With r2SCAN with HSE06 band edges, we obtain for Pb on the Al site in yttrium aluminum garnet (Y₃Al₅O₁₂) (substitutional 16a site bonded to 6 O, mean bond length at the site 1.92 Å, chemical-potential limit that minimises the formation energy, μ_Pb − μ_Pb(elemental) = -1.39 eV, μ_Al − μ_Al(elemental) = -6.85 eV) (remark: not checked against measurements) a defect formation energy at the valence band maximum (q = +1) of -1.18 eV, a defect formation energy at the valence band maximum (q = 0) of 2.69 eV, a defect formation energy at the valence band maximum (q = -1) of 6.32 eV and a defect formation energy at mid-gap of 1.95 eV.
Calculations on antipolar orthorhombic (Pbca) HfO₂ doped with 6.25 cat.% Sn (Hf₃₀Sn₂O₆₄ SQS supercell, one configuration, matched to the polar phase's (111) plane at +2% biaxial strain, own lowest-energy orientation) with HSE06 on r2SCAN+rVV10 geometries (remark: not checked against measurements) yield a highest occupied level relative to that of the polar Pca2_1 film, aligned at the anions of -0.05 eV and an anion-aligned conduction band edge, with the polar Pca21 film's conduction band edge as zero of -0.24 eV.
With DFT (PBEsol), we obtain for the band of the bend of GeH bonded to three Si (2 modes per cell) at the reacting site before the step Br* + H* → HBr(g) (at neighbouring atoms of two dimers in one row (Ge-Br and Ge-H)) on otherwise H-covered Si(001)-2×1 (2.4 nm² cell) an intensity-weighted band centre (harmonic) of 535 cm⁻¹.
With LAK on r2SCAN geometries, we obtain for an O atom (bonded to 2 In and 2 Zn; 2.64 Å from the defect) at interstitial H (charge +1; as a hydroxyl; nearest metals Zn at 2.3 Å, Zn at 2.3 Å, In at 2.5 Å, In at 2.6 Å and In at 2.7 Å) in amorphous In-Zn-O with In:Zn = 5:1 (remark: such values missed their lab check; a learned potential made the glass) a ¹⁷O C_Q of -0.93 MHz.
Calculations on Cr on the Sn site in rutile SnO₂ (total magnetization (μB): 2 for q = +2, 1 for q = +1) with HSE06 + one-dimensional multiphonon theory (remark: the spin is unsure; from an extrapolated curve; other routes probably dominate; such values missed their lab check badly, and real capture can be far faster) yield a direct multiphonon electron capture cross-section at room temperature, charge state +2 of 3.5e-22 cm², a direct multiphonon electron capture cross-section at 150 K, charge state +2 of 4.1e-23 cm², a direct multiphonon electron capture cross-section at 450 K, charge state +2 of 2.3e-21 cm², a direct multiphonon electron capture coefficient at room temperature for the defect in charge state +2 of 8.7e-15 cm³/s and a thermal activation energy of σn near 300 K, electron capture at q = +2 of 0.11 eV.
Calculations on SnH₃Cl + AlH₃ → SnH₄ + AlH₂Cl (gas-phase ligand exchange) with ωB97X-D3(BJ) yield an internuclear separation of the reacting Sn–Cl bond in the first reactant of 2.32 Å, a Mayer bond index for the Sn-Cl bond that reacts in the first reactant of 0.94, a Hirshfeld charge of Sn in the first reactant of 0.45 e, a d(Al–H) of the reacting bond in the second reactant of 1.59 Å, a Mayer bond order of the reacting Al-H bond in the second reactant of 0.95 and an Al Hirshfeld charge (reactant 2) of 0.49 e.
Calculations on the reaction Ru(PhEt)(chd)* → Ru(cyclo[C(CHCH3)CHCHCHCHCH])(chd)* + H* on Ru(0001) (PhEt: ethylbenzene, chd: 1,3-cyclohexadiene) with harmonic transition-state theory on RPBE//rev-vdW-DF2 (remark: an adsorbate's ring lies on the surface, and has nearly left its metal) yield a log10(k_rev/s⁻¹) at 300 °C, per site at unit coverages of -2.4.
With r2SCAN+rVV10 with HSE06 band edges, we obtain for As on Se's site in orthorhombic Sb2Se3 (Pnma) (on the 4c site with 5 Sb neighbours at a mean 3.00 Å, in the growth that favours it most, with chemical potentials relative to the elements of 0 eV for As and -0.44 eV for Se) (remark: an unsure finite-size correction; not checked against measurements) a defect formation energy at the valence band maximum (q = +5) of -1.23 eV.
Calculations on an O atom (bonded to 2 Ga and 1 Zn at 1.84 to 1.97 Å) (the lower in coupling of 2 such) in amorphous Ga-Zn oxide (Ga:Zn = 1:1) (defect-free, quenched sample 3) with r2SCAN with semicore states (remark: such values missed their lab check; a learned potential made the glass) yield a ¹⁷O C_Q of 6.00 MHz.
Calculations on Ni on the Y site in cubic Y₂O₃ (Ia-3) (6-fold O-coordinated Y site, mean distance 2.28 Å, total magnetic moment 2 μB for q = -1 and 1 μB for q = -2, metastable configuration for q = -2) with DFT (r2SCAN) (remark: one vibration describes it poorly; the host also self-traps holes; such values missed their lab check) yield a FWHM at 0 K of the luminescence from hole capture by a centre of charge -2 of 0.45 eV.
With hybrid DFT (HSE06), we obtain for a near-interface H_i at the GaAs(001)/pseudomorphic Al₀.₂₅Ga₀.₇₅As interface (7.0 Å from interface 2 toward the GaAs bulk, bonded to 1 As and 1 Ga when q = +1, to 1 Ga when q = -1) (remark: one site in one model; a metastable level; this method missed its lab check) a Franck–Condon (vertical) charge transition level, +1 → 0, above the GaAs valence band edge of 1.47 eV, a reorganisation energy released in charge state 0 after vertical charge transition from +1 of 0.24 eV, a Franck–Condon (vertical) charge transition level, 0 → +1, above the GaAs valence band edge of 0.88 eV, a reorganisation energy released in charge state +1 after vertical charge transition from 0 of 0.36 eV and a ΔQ (+1/0) of 2.9 amu^½ Å.
With HSE06//r2SCAN+rVV10, we obtain for the H-terminated Ge(111) surface, one H atop each top Ge atom, after F substitution of 2.4 H nm⁻² (surface unit cell of 1.25 nm²) (remark: r2SCAN+rVV10 missed its lab check on level shifts) a vacuum-referenced VBM of the slab's upper half of -5.63 eV and a lowest unoccupied eigenvalue of the upper half of the slab, aligned to the vacuum level of -4.49 eV.